crystal; symmetry; theory; computed VBM–CBM gap [eV]
Hf4N3; I4/mmm; HSE06 hybrid DFT; 0.0